crystal; system; theory; remark; ¹¹⁵In C_Q [MHz]
InGaZnO₄ (amorphous, low density, 5.24 g/cm³); "In atom (bonded to 5 O; 3.74 Å from the defect) at interstitial H (charge -1; as H on metal; nearest metals Zn at 1.6 Å, Zn at 2.6 Å, Ga at 2.7 Å, Zn at 3.1 Å and In at 3.1 Å)"; LAK on r²SCAN geometries; "such values missed their lab check, which had only other elements; a learned potential made the glass; usually not the lowest form at this charge"; 194